ωB97X-D3(BJ) gives gaseous In(OEt)3⁻ (doublet, anion of: triethoxoindium) a zero-point energy of 5.665 eV.